Computed values

With SevenNet-l3i5 (machine-learned potential), we obtain for HgTlN₃O₆ (space group R3) a shear modulus (Hill average) of 3.95 GPa, a Young's modulus (Hill average) of 10.87 GPa, an elastic constant C11 of 16.63 GPa, an elastic constant C12 of 10.63 GPa, an elastic constant C13 of 15.54 GPa and an elastic constant C33 of 25.78 GPa.
With MACE-MPA-0 (machine-learned potential), we obtain for HfWCN (space group P3m1) a shear modulus (Hill average) of 87.40 GPa, a Young's modulus (Hill average) of 235.3 GPa, an elastic constant C11 of 354.5 GPa, an elastic constant C12 of 147.1 GPa, an elastic constant C13 of 205.8 GPa and an elastic constant C33 of 545.2 GPa.
Calculations on Ba₂IrNiCd₄ (space group Amm2) with SevenNet-l3i5 (machine-learned potential) yield a shear modulus (Hill average) of 14.74 GPa, a Young's modulus (Hill average) of 38.65 GPa, a Poisson's ratio (Hill average) of 0.311, a longitudinal speed of sound in a polycrystal of 2.651 km/s, a transverse speed of sound in a polycrystal of 1.388 km/s and an elastic Debye temperature of 155.1 K.
Calculations on ordered RbMg₀.₅Zn₀.₅F₃ (space group Fm3̄m) (on the lattice of Rb2MgCdF6) with PET-MAD-S 1.6 (machine-learned potential) yield a shear modulus (Hill average) of 29.15 GPa, a Young's modulus (Hill average) of 72.91 GPa, an elastic constant C11 of 74.17 GPa, an elastic constant C12 of 36.03 GPa, an elastic constant C44 of 38.74 GPa and a Poisson's ratio (Hill average) of 0.251.